Simulation summary

At the HSE06 hybrid DFT level, YCu₂O₄ (space group No. 15) (remark: without scattering by spins) shows a lattice thermal conductivity along a at 300 K by the Boltzmann equation in HSE06 of 16.95 W/(m K), a lattice thermal conductivity along b at 300 K by the Boltzmann equation in HSE06 of 17.64 W/(m K), a lattice thermal conductivity along c at 300 K by the Boltzmann equation in HSE06 of 17.57 W/(m K), a mean lattice thermal conductivity with one isotope of each element at 300 K by the Boltzmann equation in HSE06 of 16.97 W/(m K) and a lattice thermal conductivity in its best direction at 300 K by the Boltzmann equation in HSE06 of 17.72 W/(m K).
At the GGA-PBEsol level, tantalum diantimonide (space group No. 12) shows a resistivity at 300 K of a square wire 8 nm wide of 125.3 μΩ cm.
At the GGA-PBEsol level, Sr3Ni7N4 (space group Immm) shows a calculated band gap of 0.00 eV.
According to r2SCAN meta-GGA, Y₂GaP (space group No. 63) has a bulk modulus of 79 GPa.
According to DFT-LDA, the (130) facet of MoCr₃ (space group No. 63) (no spin) has a work function of 4.51 eV.
At the r2SCAN meta-GGA level, PbAl₄O₇ (space group No. 31) shows a volume of 13.5 Å³ per atom.
At the HSE06 hybrid DFT level, eitelite Na₂Mg(CO₃)₂ shows an energy of formation of -1.95 eV per atom.
At the r2SCAN with independent particles and HSE06's gap level, ordered Sn₀.₅Ge₀.₅O₂ (space group No. 65) shows a Abbe number of 35.6, a spread of the onset of absorption between polarisations of 0.80 eV, an electronic permittivity by independent particles of 3.77, a limiting solar efficiency of a film 500 nm thick of 0.3 % and an absorption coefficient at 589 nm of 0.00 per μm.
At the r2SCAN+DMFT at 600 K with J = 0.2 eV and a fixed double counting, paramagnetic, with an assumed rate for phonons level, FeNi₇ (space group No. 225) (j: 0.2, double counting: fixed, bands: r2scan, kelvin: 600) (remark: with mostly assumed scattering) shows a paramagnet's resistivity at 600 K by DMFT of 32 μΩ cm.
According to Boltzmann equation in the hybrid HSE06, stannite CuZn₂GaSe₄ has a share of the lattice thermal conductivity that is tunnelling between modes at 300 K by the Boltzmann equation in HSE06 of 1.93 %, a ratio of the best direction's lattice thermal conductivity to the worst's at 300 K by the Boltzmann equation in HSE06 of 1.14, a lattice thermal conductivity in its worst direction at 300 K by the Boltzmann equation in HSE06 of 8.12 W/(m K), a mean width of the phonons, as a share of their frequency, at 300 K by the Boltzmann equation in HSE06 of 1.43 % and a mean lattice thermal conductivity in HSE06 at 300 K of 8.5 W/(m K).
At the HSE06 with spin-orbit coupling where it matters level, Bi5Nb3O15 (space group Pnc2) shows a mean electron mass of 0.86 electron masses.
At the r2SCAN+rVV10 level, thulium borate (space group No. 40) shows an energy of formation of -3.37 eV per atom.
According to r2SCAN meta-GGA, La₄SnTe₃ (space group No. 139) has a density of 6.31 g/cm³, an energy above competing phases of -3 meV/atom, a cohesive energy of 4.89 eV/atom and a states at Fermi level of 0.46 per eV per atom.
At the r2SCAN, for the best-conducting or the mean polarisation level, LiB6 (space group Pm-3m) shows an energy of the lowest plasmon for the best-conducting or the mean polarisation of 2.29 eV.
According to r2SCAN+rVV10, Na₃Sn₄S₈ (space group No. 10) has a plasma frequency along a of 0.70 eV, a plasma frequency along b of 2.50 eV, a plasma frequency along c of 0.84 eV and a highest plasma frequency of any direction of 2.50 eV.
At the Boltzmann equation in r2SCAN+rVV10 level, Hg₂ZnTe₃ (space group No. 9) shows a share of the lattice thermal conductivity that is tunnelling between modes at 300 K by the Boltzmann equation in r2SCAN of 17.72 %, a ratio of the best direction's lattice thermal conductivity to the worst's at 300 K by the Boltzmann equation in r2SCAN of 1.36, a lattice thermal conductivity in its worst direction at 300 K by the Boltzmann equation in r2SCAN of 0.47 W/(m K), a mean width of the phonons, as a share of their frequency, at 300 K by the Boltzmann equation in r2SCAN of 6.33 % and a mean lattice thermal conductivity at 300 K by the Boltzmann equation in r2SCAN of 0.57 W/(m K).
According to r2SCAN meta-GGA, Zr₄CuGe (space group No. 97) has a resistivity at 300 K of 99.7 μΩ cm.
At the r2SCAN meta-GGA level, Al5Si (space group Cmmm) shows a phonon-limited resistivity at 300 K along the best direction in r2SCAN, with any correction for spin-orbit coupling of 4.73 μΩ cm.
At the r2SCAN meta-GGA level, Zr₂Rh₃Pd₃ (space group No. 47) shows a net moment of 0.13 μB per atom.
At the r2SCAN+U level, Na₅GdMo₄O₁₆ (space group No. 88) (remark: the magnetic order is undecided) shows a largest atomic moment of 6.89 μB, a magnetisation of 0.22 T and a lead of parallel spins over the best other order of 0.0 meV per magnetic atom.
According to HSEsol, Ba3Ga2As4 (space group Pnma) has a calculated band gap of 1.08 eV.
According to a calculation of effective masses (r2SCAN on HSE06's structure, without spin-orbit coupling), InPS4 (space group I-4) has a density-of-states mass of the electrons of 0.84 mₑ, a density-of-states mass of the holes of 1.72 mₑ, a mean hole mass of 1.11 mₑ, an electrons' least distance to the next band, among the states near their edge of 0.50 eV, an electron mass in the lightest direction of 0.66 mₑ and an electron mass in the heaviest direction of 0.73 mₑ.
At the r2SCAN's bands fitted to HSE06's (with spin-orbit coupling) level, ordered Mg₀.₂₅Zn₀.₇₅Te (space group No. 121) shows a band gap of the bands used, in HSE06 with spin-orbit coupling of 2.18 eV.
At the r2SCAN meta-GGA level, La₆CoSn₂ (space group No. 38) shows a density of 6.65 g/cm³, an energy above competing phases of 42 meV/atom, a cohesive energy of 4.36 eV/atom and a states at Fermi level of 0.85 per eV per atom.
According to Boltzmann equation in r2SCAN, rhombohedral aluminum carbide has a share of the lattice thermal conductivity that is tunnelling between modes at 300 K by the Boltzmann equation in r2SCAN of 1.20 %, a ratio of the best direction's lattice thermal conductivity to the worst's at 300 K by the Boltzmann equation in r2SCAN of 1.01, a lattice thermal conductivity in its worst direction at 300 K by the Boltzmann equation in r2SCAN of 28.27 W/(m K), a mean width of the phonons, as a share of their frequency, at 300 K by the Boltzmann equation in r2SCAN of 1.21 %, a mean lattice thermal conductivity at 300 K by the Boltzmann equation in r2SCAN of 28.44 W/(m K) and a mean lattice thermal conductivity in r2SCAN at 300 K in grains of 20 nm of 9.66 W/(m K).
According to Meep, on r2SCAN, BaNb7O9 (space group P4/mmm) has a wire-grid extinction ratio at 365 nm of 19.3 dB and a wire-grid transmittance at 365 nm of 64 %.
According to r2SCAN meta-GGA, Nb₂Ru₃Cd (space group No. 123) has a net moment of 0.00 μB per atom.
At the strained cells' levels (r2SCAN, without spin-orbit coupling) level, zinc-blende beryllium selenide (space group No. 216) shows a holes' deformation potential of 2.2 eV.
At the r2SCAN meta-GGA level, LaCo₃Ga₂ (space group No. 191) shows a calculated band gap of 0.00 eV.
According to HSE06 hybrid DFT, Bi₂In₂Se₅ (space group No. 156) has a calculated band gap of 0.80 eV.
At the r2SCAN+U level, Lu₂MnTiO₆ (space group No. 14) shows a free path beyond which half of the heat is carried at 300 K by the Boltzmann equation in r2SCAN+U of 12.6 nm, a share of the heat-carrying phonons' scattering that is by four-phonon collisions at 300 K by the Boltzmann equation in r2SCAN+U of 18.0 % and a share of the lattice thermal conductivity in r2SCAN+U at 300 K that is left in grains of 50 nm of 75.6 %.
According to a photodiode's simulation (drift-diffusion, with HSE06's gap and AMSET on r2SCAN's bands), RhSbSe (space group P213) has a photodiode bandwidth of 7.63 GHz, a bandwidth-efficiency product of 7.63 GHz, a saturation current density of 985.9 A/cm² and a quantum efficiency at 780 nm of 100 %.